Calculations on a neutral In vacancy in Pt5In (C2/m) (36-atom cell, In-rich) with DFT-HSE06 (remark: doubtful: it includes the strain energy of another functional's geometry) yield a formation energy of 3.36 eV.
With HSE06+D3(BJ), we obtain for Sc6SiGe2Br6 (C2/m, No. 12) a theoretical band gap E_g of 0.25 eV.
Calculations on a substitutional Cu impurity at the Mg site in AlB2-type magnesium diboride (12.5% Cu) with SCAN+rVV10 yield a DOS within ~0.4 eV of E_F of 0.207 states/eV per atom.
Calculations on the SrMnF6 (11-20) surface (R-3m, No. 166) (3.6 Å film) with DFT-r2SCAN yield an ionization potential of 8.79 eV.
With TASK, we obtain for GaAl4PSb4 (Cm, No. 8) a theoretical maximum gap around the Fermi energy of 1.179 eV and a theoretical occupied-unoccupied gap of 1.179 eV.
Calculations on HfNbMn2 (P4/mmm, No. 123) with MACE-MPA-0 (machine-learned potential) yield a single-crystal elastic constant C44 of 62.24 GPa, a VRH Poisson's ratio of 0.312, a longitudinal wave speed c_L in a polycrystal of 5.367 km/s, a polycrystalline transverse sound velocity of 2.807 km/s and a Debye temperature Θ_D from the average sound velocity of 378.6 K.
With DFT-r2SCAN, we obtain for Cs3TlGa2O6 (C2/m, No. 12) a Debye temperature Θ_D from the average sound velocity of 279.4 K.
Calculations on a substitutional Mo impurity at the Bi site (6-fold site) in bismuth niobate (P-1, No. 2) (1 in 4) with DFT-r2SCAN yield an energy of substitution of -0.14 eV.
Calculations on a substitutional Zn impurity at the Al site (next to 2 As and 2 P) in Al3PAs2 (I-4m2, No. 119) (1 in 15) with DFT-PBEsol yield a theoretical maximum gap around the Fermi energy of 1.280 eV and a theoretical occupied-unoccupied gap of 0.000 eV.
Calculations on the La2Ir (10-10) surface (P-3m1, No. 164) (3.6 Å film) with rev-vdW-DF2 (remark: doubtful: it includes the strain energy of another functional's geometry) yield an E_surf of 1.07 J/m^2.
Calculations on TiMn2O6 (P-31m, No. 162) with DFT-PBEsol (remark: not the ground state) yield a hole effective mass m_h* harmonically averaged over directions of 1.245 m_0, a G_H of 132.1 GPa, an isotropic Young's modulus in the Voigt–Reuss–Hill (VRH) scheme of 335.4 GPa, a single-crystal elastic constant C11 of 433.7 GPa, a single-crystal elastic constant C12 of 169.4 GPa and a single-crystal elastic constant C13 of 170.5 GPa.
Calculations on Pd substituting for Rh (next to 4 Ni and 8 Rh) in Rh3Ni2 (I4/mmm) (1 in 15) with DFT-r2SCAN yield a lattice parameter a of 2.659 angstrom, a cell parameter along the c axis of 17.72 angstrom, an average distance from the impurity site to the 12 nearest atoms of 2.657 angstrom and a ΔV_atom/V_atom of 0.337 %.
With DFT-r2SCAN, we obtain for Fe2Rh3Au3Al4 (I4/mmm) (remark: doubtful: it includes the strain energy of another functional's geometry) a ΔE_mix vs. P4/mmm FeRh3Al2 and P4/mmm FeAu3Al2 of 46.16 meV atom⁻¹.
With DD-PBE0, we obtain for a substitutional Cr impurity at the Si site in magnesium metasilicate post-perovskite (Cmcm, No. 63) (25% Cr) a theoretical maximum gap around the Fermi energy of 3.887 eV, a theoretical occupied-unoccupied gap of 3.887 eV, a total spin magnetic moment of the cell of 2 μB and a highest spin moment of any atom of 1.813 μB. Measurements on undoped MgSiO3 (enstatite, Pbca) find a band gap of 8.8 eV (300 K, normal-incidence specular reflectance).
With DFT-r2SCAN, we obtain for a neutral vacant Cd site (site 5 of 6) in Cd6HgTe7 (R3m, No. 160) (42-atom cell) a mean radial displacement of the defect's first coordination shell (positive outward) of -0.217 angstrom and a largest host-atom relaxation distance of 0.259 angstrom.
With LDA+SOC, we obtain for a substitutional Li impurity at the Cu site (site 1 of 2) in Ag3Cu4 (R3, No. 146) (25% Li) a DOS within ~0.4 eV of E_F of 0.280 states/eV per atom.
Calculations on Ni2Pt2Al3Si5 (Fmm2, No. 42) with DFT (LDA) (remark: doubtful: it includes the strain energy of another functional's geometry) yield a ΔE_f of -0.63 eV atom⁻¹.
Calculations on the Mg2Pd4AuBi (11-20) surface (R-3m, No. 166) (11.3 Å film) with DFT-HSE06 yield a DOS within ~0.2 eV of E_F of 0.330 states/eV per atom.
With DFT-HSE06, we obtain for a neutral Li antisite on the Mn site in LiMnSb (P4/nmm, No. 129) (24-atom cell) (remark: doubtful: the moment doesn't fit the electron count, so bands are partly filled on this k-mesh) a theoretical maximum gap around the Fermi energy of 0.963 eV, a theoretical occupied-unoccupied gap of 0.000 eV, a total spin magnetic moment of the cell of 4.25 μB and a highest spin moment of any atom of 4.374 μB.
With mBEEF, we obtain for the RuGeSi (001) surface (P4/nmm, No. 129) (5.4 Å film) a work function of 5.12 eV.
With r2SCAN+D3(BJ), we obtain for MgYCuP2 (P3m1) an effective mass of electrons of 0.48 m_0.
With HSEsol+SOC, we obtain for the TaNb2C2 (11-20) surface (R-3m, No. 166) (4.7 Å film) a theoretical band gap E_g of 0.00 eV.
Calculations on a slab model of the (001) surface of Pt6Cu5Sb (about 12 Å thick (on the ordered crystal's own axes)) with HSE12 yield a DOS within ~0.2 eV of E_F of 0.253 states/eV per atom.
Calculations on a neutral Co-on-Zn antisite (site 2 of 3) in MgCo6Zn6 (Immm) (26-atom cell) with DFT-r2SCAN yield a DOS within ~0.4 eV of E_F of 0.552 states/eV per atom, a spin polarization near the Fermi level of -39.10 %, a total spin magnetic moment of the cell of 20.72 μB and a highest spin moment of any atom of 2.017 μB.
Calculations on Hf5Ga2Sb (Fmmm) with DFT-r2SCAN yield a DOS within ~0.4 eV of E_F of 0.916 states/eV per atom.
Calculations on PdPt3Cu4 (Im-3m, No. 229) with DFT-PBEsol yield a compression modulus of 217 GPa.
With PET-OMat-S (machine-learned potential), we obtain for a neutral Sc antisite on the Cu site in ScCuZnAl (F-43m, No. 216) (32-atom cell, from the pure elements) a formation energy of 1.58 eV.
Calculations on Rb2AgNbS4 (Fddd, No. 70) with DFT-r2SCAN yield a ΔE_f of -1.23 eV atom⁻¹.
Calculations on LaGaSe2 (Pm, No. 6) with PET-MAD-S 1.6+D3(BJ) (machine-learned potential) yield a ΔE_f of -1.60 eV atom⁻¹.
Calculations on Sn substituting for B (site 5 of 5) in MgB7 (Imma) (1 in 56) with DFT-r2SCAN yield a lattice parameter a of 6.036 angstrom, a unit-cell edge length b of 10.62 angstrom, a cell parameter along the c axis of 8.175 angstrom, an average distance from the impurity site to the 6 nearest atoms of 2.205 angstrom and a ΔV_atom/V_atom of 3.994 %.
Calculations on BaSrLa2F10 (I4/mmm) with DFT-r2SCAN (remark: doubtful: the cell and its end members may not have kept one structure) yield a ΔE_mix vs. P4/mmm BaLaF5 and P4/mmm SrLaF5 of 3.338 meV atom⁻¹.
Calculations on Ba3CaO4 (Pm-3m, No. 221) with DFT-HSE06 yield an average volume per atom of 19.6 Å³/atom.